Al1 Pd2 Sr1 (space group P6₃/mmc, No. 194)
functional: PBEsol
remark: without LO-TO splitting
highest optical phonon frequency at Γ: 301 1/cm

Ge1 Sb2 Te4 (space group R3m, No. 160), germanium-site molybdenum (MoGe), 1 out of 4
functional: r²SCAN+rVV10
remark: doubtful: the moment doesn't fit the electron count, so bands are partly filled on this k-mesh
cell spin magnetic moment: 3.487 Bohr magnetons
largest on-site spin moment: 2.367 Bohr magnetons

Ca2 Pt3 Si4 Ta1 (space group C222, No. 21), platinum-site gold (AuPt) (4-fold site), 1 out of 9
functional: MACE-MPA-0 (machine-learned potential)
ΔE_sub: 1.23 eV

ordered Mg₀.₂Cd₀.₄Hg₀.₄S(100) (space group Imm2, No. 44), t_film = 6.2 Å
functional: HSEsol
theoretical bandgap energy: 1.94 eV

Al4 Mg1 Sr1(10-10) (space group P6/mmm, No. 191), t_film = 4.0 Å
functional: optB88-vdW
remark: doubtful
near-Fermi-level density of states (DOS, window half-width ≈ 0.2 eV): 0.471 states/eV per atom

In2 La2 Pd1(110) (space group C2/m, No. 12), t_film = 11.2 Å
functional: r²SCAN+SOC
electron work function: 2.89 eV

ordered LaGa₀.₅Al₂.₅ (space group Amm2, No. 38), gallium-site lead (PbGa), 1 out of 4
functional: PBEsol
near-Fermi-level density of states (DOS, window half-width ≈ 0.4 eV): 0.340 states/eV per atom

Mg2 Pb1 Se2 Te1 (space group Cmc2₁, No. 36)
functional: HSE06
remark: doubtful: the result may have an error that comes from the set-up or the analysis
electron band mass: 0.44 m_e